Simulation summary

* Ta2N3 (space group R-3c): DFT (r2SCAN) E_f -1.19 eV per atom
* Ni2InSn3 (space group Fmm2, no. 42): DFT (r2SCAN) E_f -0.08 eV per atom
* ordered ZrSe1.5S1.5 (space group Pm, no. 6): HSE06+D3 E_f -1.34 eV per atom
* Li7Pt4SnSb3 (space group R3m, no. 160): DFT (r2SCAN) E_f -0.71 eV per atom
* Y2IrIn8 (space group P4/mmm, no. 123): DFT (r2SCAN) E_f -0.50 eV per atom
* ZrP2O6F2 (space group P-3m1, no. 164): r2SCAN+rVV10 E_f -2.98 eV per atom
* alpha-LiMgP: DFT (r2SCAN) E_f -0.53 eV per atom
* Ba2TaN3 (space group C2/c, no. 15): r2SCAN+rVV10 E_f -1.37 eV per atom
* LaCu2Al3 (space group P6/mmm, no. 191): DFT-PBEsol E_f -0.44 eV per atom
* Rb2GeIBr3 (space group Cm, no. 8): DFT (r2SCAN) E_f -1.34 eV per atom
* Ba2O(O2) (space group P4mm, no. 99): DFT (r2SCAN) E_f -2.34 eV per atom
* LaRhSi (space group P4/nmm): DFT (r2SCAN) E_f -1.00 eV per atom
* BaSiB2O6 (space group P1): DFT (r2SCAN) E_f -2.92 eV per atom
* LiCd2Bi (space group P4/mmm, no. 123): DFT (r2SCAN) E_f -0.16 eV per atom
* ordered Hg0.25Zn0.75Se (space group Pmm2, no. 25): r2SCAN+rVV10 E_f -0.67 eV per atom
* CuPtO2 (space group C2/m, no. 12): DFT (r2SCAN) E_f -0.36 eV per atom
* KLi3TiSe4 (space group R3m, no. 160): r2SCAN+rVV10 E_f -1.40 eV per atom
* HfTiZnB2 (space group Amm2, no. 38): DFT (r2SCAN) E_f -0.75 eV per atom
* P2-NaCoO2 (space group P6_3/mmc, no. 194): r2SCAN+U E_f -1.52 eV per atom
* Li5Cu5Zn6Ga4 (space group I-4, no. 82): DFT (r2SCAN) E_f -0.21 eV per atom
* NdZn (space group Pm-3m): DFT (r2SCAN) E_f -0.34 eV per atom
* Lu2Ni2I (space group P63/mmc): r2SCAN+rVV10 E_f -0.67 eV per atom
* VP2 (space group C2/m, no. 12): DFT (r2SCAN) E_f -0.66 eV per atom
* NaCa3Rh3H12 (space group R-3m, no. 166): DFT (r2SCAN) E_f -0.61 eV per atom